DFT results

HSE06 gives monoclinic GaCuSe2 in #10 a theoretical minimum direct energy gap of 1.37 eV. Measurements on GaCuSe2 (chalcopyrite, I-42d) find a band gap of 1.7 eV (direct). r2SCAN+rVV10 gives monoclinic InBi7S12 in #6 a theoretical minimum direct energy gap of 1.48 eV. HSE06 predicts that orthorhombic AlLi5Te4 in #59 has a theoretical minimum direct energy gap of 3.07 eV. HSE06 predicts that tetragonal Ga2CdP4H4 in #82 has a theoretical minimum direct energy gap of 2.96 eV, a ρ of 3.21 g/cc and a decomposition energy (negative if stable) of 10 meV per atom.